Simulation summary

* LiCuO [I4/mmm]: PBE theoretical Eg 1.48 eV
* Ni2Si [#62], (100) face, 10.0 Å thin film: PBE theoretical Eg 0.00 eV; vs expt.: bulk Ni2Si (Pnma): band gap 0 eV (metallic, no gap)
* TaAs2 [C2/m], (100) surface, 16.2 Å film: PBE theoretical Eg 0.00 eV
* Co2C [#58], (001) face, 7.1 Å thin film: LDA theoretical Eg 0.00 eV